DFT results

- normal As–As bond in the vicinity of the In0.5Ga0.5As(001)/Al2O3 interface (In0.5Ga0.5As with As termination), 1.2 Å into the In0.5Ga0.5As from interface 2, the lower As-terminated (001) face of In0.5Ga0.5As against Al2O3, at a site bonded to 1 Al + 1 As + 1 Ga + 1 In, Fermi level at the VBM of In0.5Ga0.5As: HSE06 hybrid DFT (remark: one site in one model; includes a wider rearrangement of the stack; not checked against measurements) ΔEf for charge +1 relative to the neutral site as built 0.22 eV
- a regular Ge-Ge bond near the interface of GeO2 on Ge(001), 1.1 Å into the Ge from interface 1, at a site bonded to 3 Ge + 1 O, Fermi level at the VBM of Ge: r2SCAN meta-GGA (remark: one site in one model; not checked against measurements) ΔEf for charge 0 relative to the neutral site as built 0.00 eV